Calculated properties

Within PBE, PbSi2C3 in I-4m2 is found to have an energy of formation of 0.45 eV/atom.
Within optB88-vdW, SnWSe₄ in P3m1 is found to have an energy of formation of -0.19 eV/atom.
Y2Ga2AlN5 in I-4m2 was studied in PET-OMAD-S (machine-learned potential), where its energy of formation equals -1.01 eV/atom.
Within r²SCAN, SnZn₄SiO₈ in I4̄ is found to have an energy of formation of -1.91 eV/atom.
In₂SrBaAs₂ in Pm was studied in r²SCAN (remark: doubtful: it includes the strain energy of another functional's geometry), where its energy of formation equals -0.87 eV/atom.
Within rev-vdW-DF2, WTiCN in R3m is found to have an energy of formation of -0.79 eV/atom.
Within PBEsol, Al₂CoIr in P4/mmm is found to have an energy of formation of -0.76 eV/atom.
Cd₃MgO₄ in Amm2 was studied in PBEsol, where its energy of formation equals -1.40 eV/atom.